Calculated properties

* SiClF2 on CsCl-structured RuSi(110), mixed Ru/Si termination: rev-vdW-DF2 shortest bond from adsorbate Si to surface Ru 2.35 Å, shortest bond from adsorbate Cl to surface Ru 2.58 Å, F-Si bond length within the adsorbate 1.61 Å, Si-Cl bond length within the adsorbate 2.21 Å
* SiH2 on H-precovered Ru(0001) at one monolayer, H in fcc hollows, coverage 0.99 per nm², intact: vdW-DF2 (remark: a bond of the surface opens) shortest bond from adsorbate Si to surface Ru 2.42 Å